- trigonal Ge₂SbAuTe₅ (P3m1), (11-20) surface, 8.6 Å thick film: r2SCAN E_vac − E_CBM 4.37 eV